TASK run on O-vacancy defect near the interface of an amorphous SiO2 film on amorphous InGaZnO4, 5.6 Å deep in a-SiO2, measured from interface 2 (remark: one site in one model; one charge is only metastable; the same calculation in HSE06 missed its lab check) finished: trap energy ET − EV for the +2/+1 transition, with respect to the a-InGaZnO4 valence band = 2.84 eV, trap energy ET − EV for the +1/0 transition, with respect to the a-InGaZnO4 valence band = -0.02 eV
HISS run on O-site C with added H close to the a-Al2O3/a-InGaZnO4 interface, 6.3 Å deep in a-InGaZnO4, measured from interface 2 (remark: one site in one model; one charge is only metastable; the passivant doesn't stay bonded at the defect; includes a wider rearrangement of the stack; an unsure charge correction; the same calculation in HSE06 missed its lab check) finished: trap energy ET − EV for the +5/+4 transition, with respect to the a-InGaZnO4 valence band = 6.55 eV